Relaxed structures from a DFT study of Si on P's site at the P core of the 30° Shockley partial in InP (F-43m)

They can include metastable forms and reference structures, such as a clean host or a free molecule. Learned potentials proposed many of the starting structures, and made any amorphous part.

The defect in the dipole's cell (In288P287Si, charge -1), relaxed in r2SCAN:
576
Lattice="22.3452 -20.4671 0.9988 21.172 20.4671 -0.9253 0 0 16.707" pbc="T T T"
P 13.006 9.792 -0.406
In 27.546 7.213 -0.255
P 27.505 9.763 -0.255
In 15.435 10.631 -0.275
In 29.9 10.635 -0.339
P 17.9 6.397 -0.229
P 25.139 6.369 -0.195
In 20.318 7.232 -0.192
P 20.287 9.786 -0.206
In 22.702 10.632 -0.202
P 15.467 13.192 -0.248
P 22.701 13.187 -0.161
In 17.892 14.042 -0.171
In 25.11 14.039 -0.196
In 25.217 3.816 -0.136
P 17.964 16.599 -0.076
P 25.129 16.594 -0.112
In 20.388 17.469 -0.054
In 22.938 0.413 0.023
In 15.865 0.457 0.032
P 13.544 -0.463 0.139
In 27.997 -2.979 0.235
In 13.532 -3.03 0.289
P 30.529 -7.227 0.392
P 32.976 -3.741 0.368
In 11.184 -6.565 0.486
In 32.949 -6.321 0.483
Si 11.25 -4.073 0.5
P 8.736 -7.306 0.624
In 6.355 -3.008 0.74
In 35.416 -2.928 0.85
P 6.391 -0.439 0.872
In 4.063 0.469 0.995
P 42.963 -0.439 1.102
In 40.57 0.424 1.169
P 4.406 3.007 1.249
P 35.62 -0.397 1.281
In 6.858 3.839 1.31
P 6.92 6.397 1.423
In 35.927 3.882 1.52
P 9.963 -0.625 1.632
P 35.971 6.431 1.56
In 9.361 7.207 1.617
P 11.893 2.925 1.717
P 33.521 3.124 1.69
In 31.147 7.285 1.705
P 31.131 9.826 1.732
In 11.795 10.674 1.664
In 14.3 3.826 1.841
P 14.245 6.386 1.763
P 28.762 6.383 1.828
P 16.655 9.788 1.824
In 26.314 10.631 1.839
In 28.826 3.825 1.889
P 21.526 6.378 1.903
In 16.669 7.23 1.85
In 23.938 7.225 1.894
P 23.905 9.781 1.884
In 19.076 10.634 1.881
P 19.093 13.192 1.921
P 26.309 13.185 1.878
In 21.508 14.046 1.937
P 31.263 -0.454 1.978
P 19.186 2.978 1.952
P 26.427 2.969 1.957
In 21.597 3.823 1.968
P 21.565 16.603 2.031
In 23.979 17.468 2.002
P 24.176 -0.441 2.109
In 12.235 0.402 2.129
In 19.346 0.427 2.134
In 26.575 0.415 2.071
P 16.951 -0.426 2.182
P 19.53 -17.483 2.299
In 21.936 -16.618 2.252
P 22.005 -14.06 2.337
In 24.421 -13.209 2.343
In 21.991 -6.391 2.34
P 21.932 -3.836 2.263
In 17.113 -2.983 2.31
In 24.343 -2.992 2.27
In 33.509 0.659 2.334
In 17.198 -13.191 2.399
P 17.199 -10.638 2.426
P 24.444 -10.65 2.373
In 19.606 -9.791 2.377
In 26.864 -9.805 2.418
P 19.581 -7.236 2.358
P 26.856 -7.246 2.385
In 14.736 -6.392 2.448
P 14.735 -3.837 2.409
P 29.233 -3.838 2.356
In 31.653 -2.951 2.393
In 29.278 -6.395 2.46
In 9.967 -3.136 2.455
P 31.727 -10.683 2.561
In 12.382 -9.834 2.578
P 12.361 -7.302 2.617
P 34.163 -7.218 2.6
In 7.54 -6.422 2.708
In 36.598 -6.399 2.828
P 7.545 -3.872 2.795
In 7.84 0.435 2.792
P 36.658 -3.841 2.92
In 39.105 -3.009 3.018
P 2.975 -0.437 3.103
P 39.372 -0.461 3.238
In 0.589 0.435 3.163
In 36.981 0.371 3.351
P 8.13 2.939 3.383
P 37.1 2.955 3.573
In 10.591 3.725 3.742
P 10.584 6.312 3.728
In 34.778 7.258 3.67
In 32.38 3.984 3.807
P 32.345 6.511 3.797
In 13.001 7.214 3.833
P 13.006 9.788 3.772
In 29.931 10.667 3.829
In 27.559 7.241 3.917
P 27.528 9.796 3.919
In 15.431 10.637 3.902
P 15.455 13.2 3.929
P 15.525 2.968 3.966
P 30.036 2.966 3.965
In 17.95 3.815 4.024
In 25.219 3.825 4.037
P 17.888 6.374 3.95
P 25.154 6.381 3.979
In 20.307 7.222 3.986
P 20.287 9.78 3.97
In 22.702 10.634 3.975
P 22.715 13.194 4.015
In 17.881 14.041 4.011
In 25.127 14.053 3.978
In 30.123 0.388 4.107
P 22.817 2.972 4.063
P 17.942 16.598 4.114
P 25.18 16.615 4.068
In 20.363 17.464 4.127
P 27.732 -0.451 4.198
P 20.585 -0.437 4.208
In 15.653 0.418 4.229
In 22.976 0.42 4.189
P 23.13 -17.473 4.338
In 25.551 -16.611 4.344
In 18.317 -16.628 4.397
P 25.628 -14.053 4.436
In 20.795 -13.208 4.431
P 23.207 -7.242 4.436
P 18.336 -3.841 4.389
P 25.566 -3.845 4.379
In 20.729 -2.989 4.352
In 27.984 -2.993 4.419
P 13.217 -0.44 4.36
P 18.389 -14.066 4.474
In 28.053 -13.206 4.503
P 20.811 -10.648 4.463
P 28.09 -10.643 4.518
In 16 -9.796 4.528
In 23.225 -9.799 4.458
P 15.974 -7.247 4.516
In 18.374 -6.394 4.451
In 25.626 -6.401 4.463
P 32.99 -3.729 4.542
In 13.464 -2.998 4.459
P 13.609 -10.673 4.632
In 30.519 -9.795 4.63
P 30.533 -7.221 4.568
In 11.122 -6.346 4.66
In 32.953 -6.312 4.659
P 11.042 -3.756 4.702
P 8.736 -7.249 4.793
In 6.425 -2.996 4.911
In 35.457 -2.971 5.02
P 6.74 -0.433 4.991
In 4.299 0.428 5.136
In 33.596 0.651 5.132
P 42.883 -0.443 5.292
In 40.494 0.427 5.372
P 4.444 2.985 5.415
P 35.842 -0.474 5.484
In 6.883 3.82 5.466
P 6.931 6.384 5.587
In 35.955 3.888 5.68
P 35.982 6.434 5.746
In 9.364 7.206 5.786
In 11.794 10.674 5.839
P 11.838 2.884 5.923
P 33.566 3.101 5.864
P 14.229 6.358 5.944
In 31.142 7.302 5.902
P 31.129 9.843 5.912
In 14.27 3.79 6.029
In 28.816 3.834 6.03
P 28.758 6.393 6
In 16.656 7.214 6.025
P 16.649 9.776 5.997
In 26.314 10.625 6.016
P 19.19 2.974 6.125
P 26.419 2.972 6.131
In 21.601 3.821 6.143
P 21.528 6.376 6.078
In 23.94 7.223 6.066
P 23.905 9.778 6.06
In 19.071 10.625 6.056
P 19.094 13.184 6.093
P 26.301 13.179 6.06
In 21.509 14.044 6.108
P 31.471 -0.382 6.181
P 21.567 16.603 6.196
In 23.977 17.478 6.161
P 16.965 -0.439 6.278
P 24.15 -0.444 6.302
In 19.358 0.422 6.266
In 26.539 0.418 6.272
In 21.922 -16.615 6.431
P 19.513 -17.481 6.476
P 22 -14.057 6.514
In 24.414 -13.198 6.521
P 24.446 -10.64 6.549
P 19.583 -7.237 6.544
In 21.992 -6.394 6.523
P 14.707 -3.857 6.529
P 21.934 -3.839 6.454
P 29.261 -3.815 6.53
In 17.097 -2.993 6.453
In 24.342 -2.994 6.454
In 17.208 -13.189 6.576
P 17.205 -10.636 6.613
In 19.61 -9.792 6.559
In 26.868 -9.795 6.598
P 26.866 -7.235 6.562
In 14.756 -6.411 6.603
In 29.29 -6.377 6.636
In 31.682 -2.906 6.569
In 12.102 0.392 6.557
P 31.728 -10.685 6.736
In 12.378 -9.823 6.702
P 12.358 -7.277 6.695
P 34.16 -7.218 6.776
In 7.533 -6.445 6.902
In 9.933 -3.107 6.92
In 36.594 -6.403 7.018
P 7.525 -3.898 7.001
P 36.645 -3.846 7.128
In 39.084 -2.996 7.207
P 3.006 -0.425 7.19
In 7.682 0.443 7.227
In 0.611 0.436 7.279
P 39.313 -0.444 7.462
In 36.921 0.448 7.606
P 8.09 2.966 7.582
P 9.931 -0.63 7.743
P 37.103 3.001 7.763
In 34.764 7.281 7.841
In 10.562 3.74 7.942
P 10.574 6.322 7.907
P 13.004 9.788 7.947
In 32.367 3.905 7.954
P 32.354 6.458 7.962
In 12.995 7.214 8.009
In 29.912 10.649 8.014
P 15.553 2.972 8.14
P 30 3.002 8.129
P 17.894 6.386 8.125
In 27.552 7.223 8.098
P 20.285 9.782 8.147
P 27.516 9.778 8.098
In 15.434 10.629 8.078
P 15.465 13.19 8.105
In 30.179 0.455 8.211
P 22.812 2.968 8.243
In 17.965 3.833 8.196
In 25.218 3.82 8.218
P 25.144 6.375 8.158
In 20.314 7.226 8.161
In 22.7 10.63 8.152
P 22.7 13.186 8.193
In 17.889 14.04 8.183
In 25.108 14.037 8.157
P 25.124 16.593 8.241
P 27.786 -0.433 8.343
P 17.959 16.598 8.277
In 20.381 17.47 8.298
P 20.534 -0.433 8.392
In 15.854 0.435 8.386
In 22.938 0.414 8.376
P 23.138 -17.474 8.504
In 25.561 -16.614 8.502
In 20.7 -2.986 8.524
P 13.517 -0.484 8.493
In 18.331 -16.62 8.583
P 25.631 -14.055 8.602
In 20.8 -13.205 8.611
P 20.82 -10.647 8.641
In 23.231 -9.797 8.637
P 23.217 -7.24 8.613
In 18.36 -6.39 8.629
In 25.634 -6.393 8.638
P 18.295 -3.833 8.559
P 25.583 -3.837 8.553
In 13.549 -3.043 8.646
In 28 -2.977 8.589
P 18.395 -14.06 8.654
In 28.06 -13.22 8.67
P 28.091 -10.654 8.693
In 15.985 -9.793 8.705
P 15.954 -7.237 8.701
P 30.528 -7.227 8.745
P 32.975 -3.742 8.722
P 13.576 -10.631 8.8
In 30.517 -9.801 8.805
In 11.182 -6.57 8.839
In 32.949 -6.321 8.837
P 11.227 -4.056 8.848
P 8.738 -7.278 8.976
In 6.345 -3.008 9.093
In 35.416 -2.929 9.204
P 6.394 -0.442 9.226
In 4.062 0.469 9.349
P 42.962 -0.44 9.455
In 40.568 0.424 9.522
P 35.62 -0.398 9.634
P 4.407 3.005 9.602
In 6.862 3.832 9.662
P 6.921 6.391 9.776
In 35.928 3.88 9.871
P 35.974 6.428 9.908
P 9.974 -0.64 9.985
P 33.522 3.124 10.043
In 9.36 7.205 9.971
In 11.794 10.673 10.017
P 11.89 2.917 10.072
P 14.243 6.381 10.116
In 31.149 7.292 10.058
P 31.132 9.836 10.088
In 14.3 3.821 10.197
In 28.828 3.829 10.242
P 28.764 6.388 10.182
In 16.668 7.226 10.204
In 23.938 7.225 10.247
P 16.653 9.784 10.177
P 23.906 9.781 10.237
In 19.074 10.631 10.234
In 26.316 10.631 10.195
P 26.307 13.186 10.232
P 31.264 -0.454 10.331
P 19.183 2.975 10.305
P 26.429 2.971 10.31
In 21.595 3.821 10.321
P 21.526 6.377 10.257
P 19.091 13.189 10.274
In 21.506 14.044 10.29
In 26.576 0.417 10.424
P 21.556 16.602 10.382
In 23.967 17.469 10.352
P 16.943 -0.428 10.539
P 24.177 -0.44 10.461
In 12.244 0.401 10.503
In 19.342 0.424 10.486
In 21.936 -16.618 10.606
P 21.935 -3.837 10.613
In 24.345 -2.991 10.622
P 19.53 -17.483 10.654
P 22.005 -14.06 10.691
In 24.42 -13.209 10.697
P 24.444 -10.65 10.727
In 19.609 -9.793 10.729
P 19.584 -7.238 10.712
P 26.856 -7.246 10.74
In 21.994 -6.392 10.693
P 29.234 -3.838 10.711
In 17.098 -2.984 10.653
In 31.653 -2.951 10.747
In 33.509 0.658 10.686
In 17.201 -13.193 10.751
P 17.203 -10.64 10.78
In 26.864 -9.804 10.772
In 14.75 -6.404 10.804
In 29.278 -6.395 10.814
P 14.707 -3.846 10.765
In 9.97 -3.109 10.826
P 31.726 -10.685 10.915
In 12.379 -9.817 10.922
P 12.356 -7.27 10.967
P 34.162 -7.219 10.953
In 7.539 -6.43 11.078
P 7.557 -3.879 11.13
In 36.597 -6.4 11.182
In 7.826 0.426 11.159
P 36.657 -3.841 11.274
In 39.103 -3.01 11.373
P 2.972 -0.437 11.455
In 0.586 0.436 11.516
P 39.371 -0.461 11.592
In 36.98 0.371 11.704
P 8.136 2.931 11.734
P 37.099 2.955 11.926
In 34.778 7.257 12.013
In 10.596 3.723 12.103
P 10.584 6.31 12.081
P 32.346 6.511 12.148
P 13.005 9.787 12.125
In 32.38 3.985 12.159
In 13 7.213 12.187
In 29.931 10.668 12.191
P 15.525 2.968 12.322
P 30.036 2.966 12.317
P 17.888 6.374 12.304
P 25.154 6.381 12.332
In 20.307 7.222 12.34
In 27.559 7.241 12.272
P 20.287 9.78 12.323
P 27.528 9.796 12.274
In 15.431 10.636 12.255
In 22.702 10.634 12.329
P 15.455 13.199 12.283
In 25.127 14.053 12.336
P 22.817 2.972 12.416
In 17.951 3.815 12.379
In 25.219 3.825 12.39
P 22.714 13.193 12.367
In 17.881 14.041 12.365
P 25.175 16.615 12.408
In 22.976 0.42 12.541
In 30.123 0.388 12.459
P 17.941 16.598 12.468
In 20.362 17.464 12.482
P 27.732 -0.451 12.55
P 20.585 -0.436 12.559
In 15.652 0.419 12.594
P 23.13 -17.473 12.692
In 25.551 -16.611 12.697
P 18.331 -3.84 12.726
P 25.566 -3.845 12.731
In 20.726 -2.989 12.696
P 13.217 -0.438 12.731
In 18.317 -16.628 12.751
P 18.388 -14.066 12.828
P 25.628 -14.053 12.789
In 20.795 -13.207 12.785
P 20.811 -10.648 12.818
In 23.224 -9.799 12.812
P 23.207 -7.242 12.79
In 18.374 -6.394 12.802
In 25.626 -6.401 12.816
In 13.467 -2.997 12.841
In 27.984 -2.993 12.773
In 28.053 -13.206 12.855
P 28.09 -10.643 12.871
In 16.001 -9.796 12.879
P 15.974 -7.246 12.876
P 30.533 -7.222 12.922
P 32.99 -3.73 12.896
P 13.61 -10.673 12.966
In 30.519 -9.795 12.983
In 11.122 -6.347 13.038
In 32.953 -6.313 13.012
P 11.044 -3.758 13.028
P 8.735 -7.248 13.159
In 6.42 -2.996 13.256
In 35.457 -2.971 13.375
P 6.734 -0.434 13.351
In 4.295 0.429 13.49
In 33.595 0.651 13.485
P 42.881 -0.443 13.646
In 40.493 0.428 13.726
P 35.841 -0.474 13.838
P 4.444 2.986 13.768
In 6.883 3.82 13.818
P 6.932 6.385 13.937
In 35.953 3.891 14.032
P 35.979 6.438 14.094
In 9.365 7.207 14.14
P 33.565 3.101 14.216
In 11.795 10.675 14.192
P 11.842 2.886 14.278
P 14.23 6.362 14.297
In 31.14 7.297 14.255
P 16.65 9.779 14.35
P 31.129 9.835 14.268
In 14.271 3.795 14.385
In 28.815 3.831 14.383
P 21.529 6.378 14.431
P 28.757 6.388 14.354
In 16.657 7.217 14.379
In 23.94 7.223 14.42
P 23.903 9.778 14.413
In 19.072 10.627 14.409
In 26.313 10.626 14.372
P 19.095 13.186 14.446
P 26.302 13.178 14.414
P 31.47 -0.383 14.534
P 19.193 2.978 14.479
P 26.418 2.969 14.483
In 21.604 3.823 14.496
In 21.511 14.045 14.461
P 21.572 16.603 14.548
In 23.984 17.477 14.513
P 16.973 -0.434 14.635
In 19.363 0.426 14.62
In 26.538 0.416 14.625
P 24.149 -0.445 14.654
P 19.512 -17.48 14.83
In 21.922 -16.615 14.785
P 21.928 -3.838 14.802
In 17.11 -2.991 14.799
In 24.338 -2.995 14.805
P 21.999 -14.056 14.868
In 17.205 -13.187 14.929
In 24.413 -13.198 14.874
P 24.445 -10.64 14.903
In 19.607 -9.789 14.912
P 19.579 -7.235 14.898
P 26.866 -7.234 14.916
In 21.989 -6.393 14.875
P 14.733 -3.848 14.887
P 29.26 -3.815 14.883
In 31.682 -2.906 14.923
In 12.091 0.395 14.935
P 17.201 -10.634 14.967
In 12.382 -9.839 15.045
In 26.867 -9.795 14.951
P 12.364 -7.31 15.045
In 14.742 -6.402 14.96
In 29.29 -6.377 14.99
P 31.729 -10.684 15.089
P 34.161 -7.218 15.13
In 7.535 -6.435 15.275
P 7.505 -3.89 15.336
In 9.935 -3.136 15.297
In 36.595 -6.403 15.372
P 36.646 -3.846 15.482
P 3.004 -0.425 15.543
In 39.085 -2.995 15.562
In 0.611 0.436 15.632
In 7.686 0.456 15.587
P 39.312 -0.443 15.816
P 8.085 2.98 15.937
In 36.92 0.451 15.96
P 9.919 -0.618 16.093
P 37.1 3.005 16.116
In 34.763 7.278 16.195
In 10.561 3.742 16.295
In 32.366 3.902 16.307
P 10.575 6.325 16.26
P 32.353 6.454 16.316
In 12.996 7.218 16.363
P 15.565 2.993 16.493
P 29.999 3 16.482
In 17.974 3.845 16.549
In 30.178 0.453 16.564
P 22.811 2.966 16.597
P 20.536 -0.432 16.746
P 27.784 -0.435 16.697
P 23.138 -17.474 16.857
In 18.329 -16.618 16.937
In 25.561 -16.613 16.855
P 18.299 -3.829 16.913
P 25.579 -3.837 16.906
In 20.702 -2.985 16.877
P 18.392 -14.058 17.008
P 25.632 -14.055 16.954
In 20.798 -13.203 16.965
In 28.06 -13.219 17.022
P 28.091 -10.653 17.045
P 20.817 -10.645 16.995
In 23.229 -9.796 16.99
P 23.214 -7.239 16.966
In 18.353 -6.386 16.983
In 25.632 -6.393 16.992
In 15.978 -9.788 17.059
P 15.948 -7.233 17.055
P 13.574 -10.638 17.154
In 30.517 -9.801 17.158
